compound & space group & system & method & remark & result \\
\hline
hydroxylated hexagonal La$_2$O$_3$(0001) (10.0 OH/nm²) & - & O atom (bonded to C; accepting 3 H bonds from O) of intact adsorbed hexafluoroacetylacetone (enol), θ = 0.83 nm⁻² & HSE06 ΔSCF on r2SCAN+rVV10 geometries & its lab check passed, but had no case like this; one of several forms of this termination; the surface is metastable, as it has a lower form; the substrate's O line converged slowly; a bond of the surface opens; a little less sure, as it converged slowly & binding energy offset of the oxygen 1s photoemission peak from the substrate's own peak 2.59 eV \\
monoclinic ZrO2 & P21/c & Al on Zr's site next to Al on Zr's site, charge 0, atom: O with 1 O at 1.48 Å, 1 Al at 1.87 Å and 1 Zr at 2.38 Å, 1.9 Å from the defect & HSE06 ΔSCF on r2SCAN geometries & such values missed their lab check & ΔE$_B$(O 1s) relative to the same site in the perfect lattice 2.08 eV; O 1s core-level binding energy shift relative to the average over O sites in the perfect crystal 2.33 eV \\